Calculated properties

Task: estimate the vdW-DF3-opt1 result for HgNaRb₂F₆ (space group I4/m, no. 87).
Answer: DOS within ~0.4 eV of EF 0.504 states/eV per atom

Q: What does optPBE-vdW give for a Li dopant on a Zn site in ZnSc₄ (space group I4/mmm, no. 139) (1/5 substitution)?
A: The DOS within ~0.4 eV of EF is 1.548 states/eV per atom.

Q: What does N12 give for Nb₅Ta₃As₃P₅ (space group Cm, no. 8)?
A: The DOS within ~0.4 eV of EF is 0.237 states/eV per atom.

Task: estimate the r2SCAN result for a neutral Cu vacancy (site 2 of 2) in Cu₃Pd₂ (space group C2/m, no. 12) (supercell size: 30 atoms).
Answer: DOS within ~0.4 eV of EF 0.394 states/eV per atom

Q: What does r2SCAN give for Nb substituting for Ta in TaW7 (space group P-4m2) (1 in 4)?
A: The DOS within ~0.4 eV of EF is 0.478 states/eV per atom.

Task: estimate the LDA result for a neutral Hf-on-Zr antisite defect (site 1 of 4) in TiZr₄Hf₃N₈ (space group Cm, no. 8) (supercell size: 48 atoms).
Answer: DOS within ~0.4 eV of EF 0.335 states/eV per atom

Task: estimate the MGGAC result for a Zr dopant on a Nb site in Co₄RuNb (space group F4̄3m, no. 216) (1/4 substitution).
Answer: DOS within ~0.4 eV of EF 0.944 states/eV per atom, spin polarization ratio near the Fermi energy -48.54 %, total spin magnetic moment of the cell 30.11 Bohr magnetons and highest spin magnetic moment among all atomic sites 1.851 Bohr magnetons

Task: estimate the HSE06 result for a Mg dopant on a Mn site in AlB2-type MnB₂ (1/8 substitution).
Answer: DOS within ~0.4 eV of EF 0.128 states/eV per atom, spin polarization ratio near the Fermi energy -21.96 %, total spin magnetic moment of the cell 4.335 Bohr magnetons and highest spin magnetic moment among all atomic sites 3.792 Bohr magnetons

Task: estimate the N12 result for a neutral La self-interstitial in Zn₄Pt₂La₃ (space group C2/m, no. 12) (supercell size: 27 atoms).
Answer: DOS within ~0.4 eV of EF 0.791 states/eV per atom

Task: estimate the r2SCAN result for Rh₃MnLa₂Sb₄ (space group C222, no. 21).
Answer: DOS within ~0.4 eV of EF 0.455 states/eV per atom, spin polarization ratio near the Fermi energy -2.25 % and highest spin magnetic moment among all atomic sites 4.074 Bohr magnetons

Task: estimate the HSE06 result for Sn3Ge3Si (space group P1).
Answer: DOS within ~0.4 eV of EF 0.051 states/eV per atom

Q: What does r2SCAN give for a Na dopant on a Zr site (site 1 of 2) in NbZr₂Hf₂N₅ (space group C2, no. 5) (1/6 substitution)?
A: The DOS within ~0.4 eV of EF is 0.268 states/eV per atom.